## Bi12SiO20 in I23
r2SCAN results
elastic constant C66: 22.8 GPa